Simulation summary

TaTe₂ (#205) was studied in rev-vdW-DF2, where its D(E) averaged from about 0.4 eV below to about 0.4 eV above E_F equals 1.174 states/eV per atom.

Within PBE, Nb₂TiWO₈ (#8) (+1.5% axial strain along [001] at fixed cross-section) is found to have a D(E) averaged from about 0.4 eV below to about 0.4 eV above E_F of 0.377 states/eV per atom.

Within r2SCAN, cubic Fe₃O₄ is found to have a D(E) averaged from about 0.4 eV below to about 0.4 eV above E_F of 0.474 states/eV per atom, a spin polarization around the Fermi energy of -71.00 % and a largest local spin magnetic moment μ_spin of 3.841 μ_B. In the lab, it shows an ordered moment of 3.82 μB (single crystal, for Fe, 298 K, A (tetrahedral) site, 1.2% Ti, room temperature uncertain).

Within r2SCAN+rVV10, TaWS₂Se₂ (#156) (remark: doubtful) is found to have a D(E) averaged from about 0.4 eV below to about 0.4 eV above E_F of 0.322 states/eV per atom.

Within PBE, Ta₈C₅ (#166) is found to have a D(E) averaged from about 0.4 eV below to about 0.4 eV above E_F of 0.428 states/eV per atom.

NaSbSTe (Pmm2) was studied in LDA, where its D(E) averaged from about 0.4 eV below to about 0.4 eV above E_F equals 0.253 states/eV per atom.

Within PBEsol, CoAgTe4 (P21/c) is found to have a D(E) averaged from about 0.4 eV below to about 0.4 eV above E_F of 0.457 states/eV per atom.

Within vdW-DF, SbBr₄ (#74) (in the SbI₄ lattice) is found to have a D(E) averaged from about 0.4 eV below to about 0.4 eV above E_F of 1.031 states/eV per atom.